DFT results

## (10-12) BaGeZn surface (No. 194), ZnGe-terminated, with 2 Ba beneath
r2SCAN results
tensile surface stress averaged over directions: 0.3 N/m

## (001) Al2Ni4Y3 surface (No. 12), Y-terminated, with Ni beneath
r2SCAN results
tensile surface stress averaged over directions: 1.0 N/m

## (110) BaO6Te2 surface (No. 63), terminated by O (out of BaO), with Te, 2 O, Ba (out of BaO) and 2 O beneath
r2SCAN results
tensile surface stress averaged over directions: 1.1 N/m

## Ni3In (Pm-3m), (110) surface, ending in half a plane of Ni over NiIn
r2SCAN results
tensile surface stress averaged over directions: 1.8 N/m

## (100) B2CoTa surface (No. 62), Co-terminated, with Ta beneath
r2SCAN results
tensile surface stress averaged over directions: 4.8 N/m

## (100) Cr2Te4Ti surface (No. 12), terminated by a half layer of Ti, with Te beneath
r2SCAN+rVV10 results
tensile surface stress averaged over directions: 0.0 N/m

## (110) CrNbV surface (No. 74), terminated by a half layer of VCr, with Nb beneath
r2SCAN results
tensile surface stress averaged over directions: 1.5 N/m

## C16H12N2O5Pb (C2/c), (021) surface, ending in H (out of PbOH2) over H (out of CH), CH (out of C2H4), C (out of C2O), half a plane of C, CH, H, CO (out of C2O), CH3 (out of C2H4), C, CH, C (out of CH), C2N, PbOH (out of PbOH2) and N
r2SCAN+rVV10 results
tensile surface stress averaged over directions: 0.1 N/m

## (001) NbPS surface (No. 71), S-terminated, with Nb beneath
r2SCAN results
tensile surface stress averaged over directions: 1.9 N/m

## (010) Ag2F6Fe surface (No. 12), Ag-terminated, with 2 F beneath
r2SCAN results
tensile surface stress averaged over directions: 0.6 N/m

## (001) Al2O9V4 surface (No. 15), V-terminated, with 3 O beneath
r2SCAN+U results
tensile surface stress averaged over directions: -1.4 N/m

## (100) BaMgSi surface (No. 129), terminated by a half layer of BaMgSi, with BaMgSi beneath
r2SCAN results
tensile surface stress averaged over directions: 0.7 N/m

## (11-20) Cd4HgS5 surface (No. 160), Cd4HgS5-terminated, with Cd4HgS5 beneath
r2SCAN+rVV10 results
tensile surface stress averaged over directions: 0.2 N/m

## (001) C2ReU surface (No. 62), C-terminated, with U beneath
r2SCAN results
tensile surface stress averaged over directions: -0.2 N/m

## (101) scheelite GdO4V surface, Gd-terminated, with O beneath
r2SCAN results
tensile surface stress averaged over directions: -0.1 N/m

## (001) Rh3Ti4V surface (No. 139), terminated by a half layer of Rh, with 2 Ti beneath
r2SCAN results
tensile surface stress averaged over directions: 2.2 N/m

## (100) GaIrO4 surface (No. 109), O-terminated, with GaIrO2 beneath
r2SCAN results
tensile surface stress averaged over directions: 2.2 N/m

## Ta4NiP (P4/mcc), (001) surface, ending in half a plane of NiP over 4 Ta
r2SCAN results
tensile surface stress averaged over directions: 2.5 N/m

## (001) Ag2BeSnTe4 surface (No. 121), terminated by a half layer of Ag, with 2 Te beneath
r2SCAN+rVV10 results
tensile surface stress averaged over directions: -0.2 N/m

## (110) AlOs surface (No. 221), AlOs-terminated, with AlOs beneath
r2SCAN results
tensile surface stress averaged over directions: 4.1 N/m

## BaRuO4F (P-1), (001) surface, ending in O over F
r2SCAN results
tensile surface stress averaged over directions: 0.7 N/m

## (111) La2MgO6Rh surface (No. 14), terminated by 4 O, with O beneath
r2SCAN results
tensile surface stress averaged over directions: 0.8 N/m

## (010) orthorhombic Ge5Y3 surface, Ge-terminated, with Y beneath
r2SCAN results
tensile surface stress averaged over directions: 0.8 N/m

## (001) BaGa2Se4 surface (No. 66), terminated by a half layer of Ba, with Se beneath
r2SCAN+rVV10 results
tensile surface stress averaged over directions: -0.1 N/m